- Co6GaAl5 in Cmmm, (010) surface, 18.0 Å film: OFR2 average DOS within approximately ±0.2 eV of the Fermi level 0.470 states/eV per atom